{"compound": "m-phase HfO2 (P21/c) with a cerium content of 12.5% of all cations", "system": "stress-free, one quasi-random Hf28Ce4O64 cell", "method": "r2SCAN+rVV10", "effective coordination number of Ce": 6.7, "mean bond length of Ce [Å]": 2.252, "effective coordination number of Hf": 6.7, "mean bond length of Hf [Å]": 2.132, "effective coordination number of O": 3.4, "mean bond length of O [Å]": 2.144}
{"compound": "amorphous SiO2 with a surface OH density of 4.1 nm⁻²", "system": "Hf atom (in C11H24HfN3; bonded to 3 N and 5 C, and to O of the surface) of reacted HfCp(NMe2)3 (turned into C11H24HfN3 (with H from the slab, on O)), coverage 0.69 per nm²", "method": "HSE06 ΔSCF on r2SCAN+rVV10 geometries", "remark": "not checked against measurements; one small patch, and a learned potential made the glass; the surface is metastable, as it has a lower form; other products may be lower; less sure for a transition metal in a compound", "core-level Hf 4f7/2 binding-energy shift (relative to Hf bonded to 3 N and 5 C in gaseous HfCp(NMe2)3) [eV]": 0.77}
{"compound": "hafnium", "space_group": "P63/mmc", "system": "point defect N(i), most stable site, N next to 6 Hf, N taken from N2 gas", "method": "PBEsol on rescaled r2SCAN geometries", "remark": "the same calculation in r2SCAN missed its lab check on heats of solution", "solution energy (without zero-point energy) [eV]": -4.13, "solution energy (with zero-point energy from r2SCAN) [eV]": -4.11}
{"compound": "CO2 adsorbed on Ir(111) with a precoverage of 5.8 CO nm⁻²", "system": "1.03 nm² cell", "method": "rev-vdW-DF2", "O-C bond length within the adsorbate [Å]": 1.17}
{"compound": "Si(111), with one H on each top Si atom", "system": "etch step (*Si)3SiH + F2(g) → (*Si)3SiF + HF(g) (F2 replacing H), 1.15 nm² cell", "method": "ωB97M-V//r2SCAN+rVV10", "remark": "r2SCAN+rVV10 missed its lab check on barriers; a lower path may exist; no saddle was found", "overall barrier (largest rise from any state to a later one, desorption included) [eV]": 0.11}
{"compound": "amorphous indium zinc oxide with an atomic In:Zn ratio of 1:3", "system": "O atom (bonded to 1 In and 3 Zn; 3.01 Å from the defect) at an O vacancy (charge 0; the missing O was bonded to 1 In and 3 Zn; nearest metals In at 1.7 Å, Zn at 1.8 Å, Zn at 1.9 Å, Zn at 2.3 Å and Zn at 3.4 Å)", "method": "r²SCAN", "remark": "such values missed their lab check; a learned potential made the glass", "quadrupole coupling C_Q of ¹⁷O [MHz]": -2.30, "field-gradient asymmetry η": 0.83}
{"compound": "the gas-phase ion-pair formation e⁻ + NbCl5(OH2) → NbCl5⁻ + H2O⁺ + e⁻", "method": "B2GP-PLYP-D3(BJ)//ωB97X-D3(BJ)", "remark": "not checked against measurements", "thermochemical threshold energy at 0 K [eV]": 10.04}
{"compound": "amorphous In-Ga-Zn oxide (In:Ga:Zn = 1:1:4)", "system": "O atom (neighbours Zn at 1.95 Å (which has 4 O), Zn at 1.97 Å (4 O), Zn at 1.99 Å (2 O), Zn at 2.01 Å (3 O); 2.48 Å from the defect) at an O vacancy holding one H (charge -1; as H on metal; the missing O was bonded to 1 In and 3 Zn; nearest metals Zn at 1.6 Å, Zn at 1.8 Å, In at 2.0 Å, Zn at 2.1 Å and Zn at 3.5 Å)", "method": "HSE06 on r2SCAN geometries", "remark": "such values missed their lab check; a learned potential made the glass; it may ionize in a larger cell; metals trap two of the electrons, and in HSE06 such forms are almost never as stable as charge +1", "quadrupole coupling C_Q of ¹⁷O [MHz]": -2.51, "field-gradient asymmetry η": 0.55}
{"compound": "polar orthorhombic (Pca21) ZrO2 with Ca on 3.12% of the cation sites and compensating vacancies on 1.56% of the O sites", "system": "(001) film at -3% biaxial strain, one quasi-random Zr31CaO63 cell, uniform polarization reversal with oxygen crossing the cation planes, through Pbcm", "method": "r2SCAN+rVV10", "remark": "not checked against measurements", "switching barrier [meV per formula unit]": 101.9, "energy of the reversed state relative to the start, with the dopants left in place [meV per formula unit]": -0.1, "spontaneous polarization (half the charge switched along c) [μC/cm²]": 63.2}
{"compound": "Si(111)/SiO2 interface", "system": "Si dangling bond (backed by three Si, a centre of the Pb family) near the interface, 0.9 Å into the Si from interface 2", "method": "TASK", "remark": "one site in one model; the same calculation in HSE06 failed its lab check", "effective correlation energy U (charge 0) [eV]": 0.95}
{"compound": "bare Rh(111)", "system": "reaction OH* → O* + H* (ligand's decomposition on a metal; following H2O → OH* + H), 0.99 nm² cell", "method": "transition-state theory on r2SCAN+rVV10", "remark": "r2SCAN+rVV10's magnetism here may be an artefact", "log10 of the rate constant of crossing the barrier in s⁻¹ (100 °C)": 0.2, "log10 of the rate constant of crossing the barrier in s⁻¹ (200 °C)": 3.0, "log10 of the rate constant of crossing the barrier in s⁻¹ (300 °C)": 4.8, "log10 of the rate constant of crossing the barrier in s⁻¹ (400 °C)": 6.1}
{"compound": "HO2⁻ oxidation of the germanium–hydrogen bond of GeF3-H in aqueous medium", "system": "3 further explicit waters, etchant at 1 mol/L, multistep oxidation", "method": "DLPNO-CCSD(T)/CBS//B3LYP-D4 plus ωB97M-V/SMD solvation", "remark": "this method missed its lab check; ωB97M-V's barriers for Ge and SiGe are far above those from measured etch rates", "Gibbs energy barrier at 25 °C (largest rise from the reactants or any minimum reached first, even off the path) [kJ/mol]": 119.5, "log10 of the Eyring rate per bond in s⁻¹ (25 °C, 1 mol/L of etchant)": -8.1}